First-principles data

single-silanol-terminated (101) surface of α-cristobalite SiO2 with a hydroxyl density of 4.9 nm⁻², etch step (*O)3SiF + PF3(g) → (*O)2SiF2 + *OPF2 (PF3 breaking the Si-O back bond), in-plane cell area of 1.63 nm² by HSE06-D3(BJ)//r2SCAN+rVV10 with a ωB97M-V cluster correction (remark: r2SCAN+rVV10 missed its lab check on barriers) -> activation barrier (from the adsorbed state) 2.13 eV, transition-state energy (relative to the separated reactants) 1.83 eV, reverse barrier 1.31 eV, overall barrier (largest rise from any state to a later one) 2.13 eV
clean Si0.25Ge0.75(001)-(2×1) at the in-plane lattice constant of Si (−3.0% strain), reaction SiH4(g) → SiH3* + H* (dissociative adsorption) at the two atoms of one dimer (bare Si and bare Si), surface supercell of 2.36 nm² by transition-state theory on HSE06-D3(BJ)//r2SCAN+rVV10 (remark: r2SCAN+rVV10 missed its lab check on barriers; one random arrangement of the alloy) -> log10 of the rate of crossing the barrier in s⁻¹ (from the gas at 1 Torr, per free site, 300 °C) 3.4, log10 of the rate of crossing the barrier in s⁻¹ (from the gas at 1 Torr, per free site, 400 °C) 3.4, log10 of the rate of crossing the barrier in s⁻¹ (from the gas at 1 Torr, per free site, 500 °C) 3.3, log10 of the rate constant of crossing the barrier in s⁻¹ (from the adsorbed state, 300 °C) 9.2, log10 of the rate constant of crossing the barrier in s⁻¹ (from the adsorbed state, 400 °C) 9.6, log10 of the rate constant of crossing the barrier in s⁻¹ (from the adsorbed state, 500 °C) 9.9
a free-standing (010) film of 6 cation layers cut from antipolar orthorhombic (Pbca) ZrO2, indexed on a 10.1 × 5.3 × 5.1 Å cell, with 2 × (O replaced by NH) on each face per 51 Å² cell by r2SCAN+rVV10 (remark: not checked against measurements; sensitive to the arrangement of H; the k-mesh can miss a band edge) -> ionisation energy (mean of both faces) 6.46 eV, electron affinity (mean of both faces) 3.09 eV, computed band gap (counting any surface states) 3.4 eV
Si(111) with one F bonded to every outermost Si atom, etch step (*Si)3SiF + Cl(g) → (*Si)2SiClF + *Si• (Cl• breaking the Si-Si back bond), cell area 1.15 nm² by r2SCAN+rVV10 (remark: its electronic state is in doubt; the saddle may be that of another motion; without the halogen atom's spin-orbit coupling) -> zero-point correction to the transition-state energy (relative to the separated reactants) 0.01 eV